{"compound": "C2 Pb1 Si7", "space_group": "Imm2", "method": "rMS-RPBEl", "volume per atom [Å³/atom]": 16}
{"compound": "Al1 Lu2 Nb1 O7", "space_group": "Cm", "system": "+1.6% biaxial strain in the (001) plane, other dimensions held", "method": "vdW-DF-cx", "remark": "doubtful", "CBM effective mass [m₀]": 2.54}
{"compound": "Al2 B3 In2 N7", "space_group": "Imm2", "method": "DFT-PBEsol", "calculated smallest valence-to-conduction band gap at the same k-point [eV]": 1.549}
{"compound": "In8 Ni1 Sc2", "space_group": "P4/mmm", "method": "DFT-r2SCAN", "E_form [eV atom⁻¹]": -0.3}
{"compound": "scandium disilicide (ScSi2)", "space_group": "Cmcm", "method": "sX-LDA", "calculated band gap [eV]": 0.0}
{"compound": "Ga1 In2 Sb3", "space_group": "C2/c", "method": "DFT-PBEsol", "E_form [eV atom⁻¹]": 0.0}
{"compound": "AgCdSbS4", "space_group": "I-4", "system": "on the lattice of AgCdPS4", "method": "DFT-r2SCAN", "second-order elastic constant C13 [GPa]": 35.06, "second-order elastic constant C33 [GPa]": 38.35, "second-order elastic constant C44 [GPa]": 15.74, "polycrystalline Poisson's ratio ν (Hill average)": 0.393, "polycrystalline longitudinal elastic wave velocity vl [km/s]": 3.227, "S-wave velocity of the polycrystalline material [km/s]": 1.354}
{"compound": "B1 C1 Cu2 In2 Rh4", "space_group": "I4/mmm", "system": "+6.75% shear strain between [110] and [001]", "method": "HSE12", "DOS near EF (about ±0.2 eV) [states/eV per atom]": 0.159, "strain energy [meV per atom]": 6.364, "shearing stress (τ) [GPa]": 2.367}
{"compound": "Se1 Ta2", "space_group": "P4/nmm", "system": "-3% biaxial strain in the (001) plane", "method": "DFT (LDA)", "DOS near EF (about ±0.2 eV) [states/eV per atom]": 0.750}
{"compound": "tantalum phosphide (TaP)", "space_group": "Cmcm", "method": "DFT-r2SCAN", "cell parameter a [Å]": 3.191, "cell length b [Å]": 8.918, "unit cell dimension c [Å]": 4.343, "mass density [g/cm3]": 11.39, "mean distance to the closest neighbouring atom [Å]": 2.505, "shortest center-to-vertex distance in the P coordination polyhedron [Å]": 2.505, "lab value": "TaP (tetragonal, I41md): density = 11.15 g/cm³"}
{"compound": "Co1 Rh1 Ta1 Zn1", "space_group": "F-43m", "method": "PET-OMat-S (machine-learned potential)", "remark": "doubtful: the cell is unstable against strain in DFT", "compression modulus [GPa]": 197}
{"compound": "Ga2 La3 Ru1 Zn3", "space_group": "P-62m", "method": "SOGGA", "E_form [eV atom⁻¹]": -0.4}